Computed values

formula  symmetry  system  method  result  experiment
LaPt3Sb(100) surface  I4mm  10.4 Å film  hybrid DFT (HSE06)  electronic DOS in a window of about ±0.2 eV centered on the Fermi energy 0.368 states/eV per atom  -
palladium silicide(111) surface  Fm-3m  13.1 Å film  r2SCAN+SOC  calculated energy band gap 0.00 eV  bulk Pd2Si (P-62m): band gap = 0 eV (a metal, no gap)
Sc4PdNi2Cu  R-3m  neutral vacant Pd site, 32-atom cell, from the pure elements  DFT (PBEsol)  E_form 2.19 eV  -
dihafnium sulfide  P63/mmc  Co substitutional on Hf, 1 in 16  r2SCAN+rVV10  electronic DOS in a window of about ±0.4 eV centered on the Fermi energy 0.309 states/eV per atom; spin polarization near the Fermi level -0.71 %; total spin magnetic moment of the cell 2.152 μB; highest spin magnetic moment among all atomic sites 1.912 μB  -